Computed values

r2SCAN+rVV10 predicts that a shorted metal-ferroelectric-metal structure of Pca2_1 ZrO2(001) with W(110) as top and bottom electrodes (10 cation layers thick, bcc W electrodes strained to the film, abrupt single-domain model, P relative to cubic fluorite, layers numbered from the interface P points away from) (remark: not checked against measurements) has a layer-projected DOS at the Fermi energy, cation layer 1 of 0.088 per eV per cation, a layer-projected DOS at the Fermi energy, cation layer 2 of 0.0054 per eV per cation, a layer-projected DOS at the Fermi energy, cation layer 3 of 0.00025 per eV per cation, a layer-projected DOS at the Fermi energy, cation layer 4 of 1.7e-05 per eV per cation, a layer-projected DOS at the Fermi energy, cation layer 5 of 1.4e-06 per eV per cation and a layer-projected DOS at the Fermi energy, cation layer 6 of 3.2e-06 per eV per cation.

r2SCAN+rVV10 predicts that a short-circuit capacitor model of (001) HfO2 in the monoclinic P21/c structure, contacted on both sides by RuO2(100) with O termination (8 cation planes thick, clamped to the polar phase's lattice, twofold axis a along the polar phase's long axis, rutile RuO2 strained to fit the film, single domain, planes counted from an interface, mean of both sides) (remark: not checked against measurements; an electrode reconstructed; an interface reacted) has a layer-projected DOS at the Fermi energy, cation layer 1 of 0.042 per eV per cation, a layer-projected DOS at the Fermi energy, cation layer 2 of 0.0020 per eV per cation, a layer-projected DOS at the Fermi energy, cation layer 3 of 0.00019 per eV per cation and a layer-projected DOS at the Fermi energy, cation layer 4 of 1.5e-05 per eV per cation.

r2SCAN+rVV10 predicts that a shorted capacitor of wurtzite Ga0.67Sc0.33N (0001) between B-ended TiB2(0001) electrodes (8 cation planes thick, ordered alloy with zigzag chains of the rarer cation, AlB2-type TiB2 strained to fit the film, single domain, planes counted from the interface that the polarization points away from) (remark: not checked against measurements; the electrode is strained by up to 5.3%; an electrode reconstructed; an interface reacted) has a layer-projected DOS at the Fermi energy, cation layer 1 of 0.043 per eV per cation, a layer-projected DOS at the Fermi energy, cation layer 2 of 0.0040 per eV per cation, a layer-projected DOS at the Fermi energy, cation layer 3 of 0.00045 per eV per cation, a layer-projected DOS at the Fermi energy, cation layer 4 of 0.00013 per eV per cation, a layer-projected DOS at the Fermi energy, cation layer 5 of 0.00066 per eV per cation and a layer-projected DOS at the Fermi energy, cation layer 6 of 0.0030 per eV per cation.

r2SCAN+rVV10 gives a shorted metal-ferroelectric-metal structure of Pca2_1 Hf0.5Zr0.5O2(001) with Mo(110) as top and bottom electrodes (8 cation planes thick, ordered alloy, bcc Mo strained to fit the film, abrupt single-domain model, polarization counted from cubic fluorite, with Sc in place of all the outermost cations and 1/2 O removed for each outermost cation at its top interface, polarized away from the top interface, planes counted from the interface that the polarization points away from) (remark: not checked against measurements) a layer-projected DOS at the Fermi energy, cation layer 1 of 0.045 per eV per cation, a layer-projected DOS at the Fermi energy, cation layer 2 of 0.0037 per eV per cation, a layer-projected DOS at the Fermi energy, cation layer 3 of 0.00038 per eV per cation, a layer-projected DOS at the Fermi energy, cation layer 4 of 2.5e-05 per eV per cation, a layer-projected DOS at the Fermi energy, cation layer 5 of 4.7e-05 per eV per cation and a layer-projected DOS at the Fermi energy, cation layer 6 of 0.00061 per eV per cation.